DFT results

compound & symmetry & case & functional & remark & surface energy per unit area [J/m2] & experiment \\
\hline
beta-cristobalite SiO$_{2}$ & I$\bar{4}$2d & (110) face, 8.9 Å film & revPBE+D3(BJ) & doubtful: it includes the strain energy of another functional's geometry & 1.94 & SiO2 (phase not stated): mean surface energy 0.307 J/m² (silica) \\
hexagonal Lu$_{2}$O$_{3}$ & - & (0001) face, 11.4 Å film & vdW-DF-C09 & - & 1.15 & - \\
LaHg2 & P6/mmm & (11-20) surface, 7.5 Å film & r2SCAN+D4 & doubtful: it includes the strain energy of another functional's geometry & 1.04 & - \\
Pd & - & (001) face, 9.8 Å film & r2SCAN+SOC & - & 1.74 & Pd (fcc, Fm-3m): mean surface energy 2.1 J/m² \\